When a surface Ti atom (bonded to 4 Si, and to O of the adsorbate; 0.2 Å above the adsorbate-free surface's top heavy atom) beside reacted O3 (split into 3 × O (on Si and Ti)) on clean C54-TiSi2(001) (coverage 0.64 per nm²) is calculated with r2SCAN ΔSCF on r2SCAN+rVV10 geometries (remark: its lab check passed, but had no case like this; the thin slab distorts; the surface is metastable, as it has a lower form; other products may be lower), the binding energy offset of the titanium 2p3/2 photoemission peak from the substrate's own peak is 1.13 eV, the initial-state contribution to the Ti 2p3/2 core-level shift relative to the substrate peak is 1.31 eV and the screening component of the substrate-referenced titanium 2p3/2 binding-energy shift is -0.18 eV.
When a surface Ti atom (bonded to 5 N, and to N of the adsorbate; 0.1 Å below the adsorbate-free surface's top heavy atom) beside intact adsorbed Hf(NMe2)4 on bare TiN(100) (coverage 0.86 per nm²) is calculated with r2SCAN ΔSCF on r2SCAN+rVV10 geometries (remark: its lab check passed, but had no case like this), the binding energy offset of the titanium 2p3/2 photoemission peak from the substrate's own peak is -0.10 eV, the initial-state contribution to the Ti 2p3/2 core-level shift relative to the substrate peak is -0.13 eV and the screening component of the substrate-referenced titanium 2p3/2 binding-energy shift is 0.03 eV.
When a surface Ti atom (bonded to 5 O; 2.7 Å below the surface's top heavy atom; one of 3 alike) of chlorinated rutile TiO2(110), with 2.6 terminal Cl and 2.6 bridging Cl per nm² is calculated with HSE06 ΔSCF on r2SCAN+rVV10 geometries (remark: its lab check passed, but had no case like this; the substrate's Ti line converged slowly; less sure for a transition metal in a compound), the binding energy offset of the titanium 2p3/2 photoemission peak from the substrate's own peak is -0.30 eV.